Calculated properties

Compound & Case & Method & Remark & Result \\
\hline
B at an Ta site in a-Cu$_{50}$Ta$_{50}$ & average over sites & RPBE on r²SCAN geometries & not checked against measurements; a learned potential made the glass; only 2 sites gave a value & E$_f$ of the substitutional defect relative to bulk B and bulk Ta 0.56 eV \\
Nb in place of one Ni atom 5.2 Å below the ferromagnetic Ni(100) surface & - & rev-vdW-DF2 & this method missed its lab check on pure metals & Nb-on-Ni substitutional formation energy E$_{form}$ with chemical potentials from the elemental solids (Ni ferromagnetic) -0.79 eV \\
Sc in place of one Al atom 2.2 Å below the Al/Ir-terminated IrAl(110) surface & - & BEEF-vdW on rescaled rev-vdW-DF2 geometries & the same calculation in rev-vdW-DF2 missed its lab check on pure metals & substitution energy of Sc for Al relative to bulk Sc and bulk Al -0.05 eV; segregation energy relative to the equivalent site 4.4 Å below the surface (negative if this site is favored) -0.01 eV \\
substitutional Sc at a lattice site 4.6 Å below the stepped Ir(211) surface & - & r²SCAN+rVV10 on rescaled rev-vdW-DF2 geometries & the same calculation in rev-vdW-DF2 missed its lab check on pure metals & substitution energy of Sc for Ir relative to bulk Sc and bulk Ir -2.09 eV \\